DFT results

[r²SCAN+rVV10] tetragonal Sr₄Ag₃Bi₈ [P4̄m2, No. 115]: absorption of a small sphere in water (400 to 700 nm) = 32 μm²/μm³, absorption of a small sphere in water (700 to 1350 nm) = 4.6 μm²/μm³
[r²SCAN shifted to the HSE06 gap] triclinic Gd₂Mo₄O₁₅ [P1̄, No. 2]: refractive index at long wavelengths = 2.06, electronic permittivity = 4.24, refractive index at 589 nm = 2.12, birefringence at long wavelengths = 0.057, birefringence at 589 nm = 0.064, Abbe number = 23
[r²SCAN + spin-orbit coupling] orthorhombic BaP [Pbca, No. 61]: r2SCAN gap with the coupling = 0.85 eV
[r2SCAN] hexagonal HoGa₃ [P6₃/mmc, No. 194]: electrons per atom (filled shells, Ho 5d) = 2.5, band centre from the Fermi level (filled shells, Ho 5d) = -2.75 eV, electrons per atom (filled shells, Ga 4s) = 1.1, band centre from the Fermi level (filled shells, Ga 4s) = -6.22 eV, electrons per atom (filled shells, Ga 4p) = 1.9, band centre from the Fermi level (filled shells, Ga 4p) = -3.45 eV
[r²SCAN+rVV10 shifted to the HSE06 gap] monoclinic K₃La₂SmS₆ [C2/m, No. 12] (remark: 4f levels left out): onset of direct absorption at 1 per μm = 3.71 eV, calculated onset above band gap = 0.33 eV, onset of direct absorption at 10 per μm = 3.83 eV, direct absorption at 589 nm = 0.00 per μm, efficiency of an ideal solar cell 0.5 μm thick by direct absorption = 0.5 %
[r2SCAN] SrLa3Rh [P63/mmc]: quadrupole coupling size (La) = 34.0 MHz, highest NQR line (La) = 7.28 MHz, field gradient Vzz (Rh) = -5.47 ×10²¹ V/m², field gradient's asymmetry (Rh) = 0.00
[r²SCAN+rVV10] orthorhombic Y₃MgC₃ [Pmma, No. 51]: elastic constant (C11) = 126 GPa, elastic constant (C12) = 33.4 GPa, elastic constant (C13) = 41.0 GPa, elastic constant (C22) = 167 GPa, elastic constant (C23) = 34.6 GPa, elastic constant (C33) = 140 GPa
[r²SCAN+U] CdCr2PaO8 [I-4m2]: calculated least direct gap = 0.22 eV, calculated band gap with spin-orbit coupling = 0.22 eV
[r²SCAN+U] monoclinic Ac₂AlVO₆ [C2/m, No. 12]: electrons per atom (filled shells, Al 3p) = 0.6, band centre from the valence band top (filled shells, Al 3p) = -5.52 eV, electrons per atom (filled shells, Ac 6d) = 1.0, band centre from the valence band top (filled shells, Ac 6d) = -4.37 eV, electrons per atom (filled shells, Ac 5f) = 0.4, band centre from the valence band top (filled shells, Ac 5f) = -3.91 eV
[r2SCAN] SrIrPdIn2 [P4/nmm]: interband ε2 (0.5 eV) = 83, interband ε2 (0.75 eV) = 49, interband ε2 (1 eV) = 33, interband ε2 (1.25 eV) = 22, interband ε2 (1.5 eV) = 17, interband ε2 (2 eV) = 14
[r2SCAN] Gd3Bi5O12 [I-43m]: electrons per atom (filled shells, Bi 6p) = 1.6, band centre from the valence band top (filled shells, Bi 6p) = -3.00 eV, electrons per atom (filled shells, O 2p) = 5.0, band centre from the valence band top (filled shells, O 2p) = -1.99 eV
[r2SCAN] orthorhombic CaRhAl₄ [Pmma, No. 51]: states at the Fermi level = 0.25 per eV per atom